First-principles data

Formula & System & Theory & Highest occupied level of the slab relative to the vacuum level before the reaction [eV] & Lowest unoccupied orbital energy of the unreacted slab on the vacuum scale [eV] & Outward dipole moment of the cell at the transition state relative to the unreacted surface [e Å] \\
\hline
α-cristobalite SiO2(101) with 4.9 single silanols per nm² & reaction O-Ta(NMe2)4* + H2O2 → O-Ta(NMe2)3(OOH)* + HNMe2 (co-reactant's ligand exchange; following O-H* + Ta(NMe2)5 → O-Ta(NMe2)4* + HNMe2; the grafted Ta is bonded to one O of the surface), 1.63 nm² cell & r2SCAN+rVV10 & -5.08 & -1.26 & -0.07 \\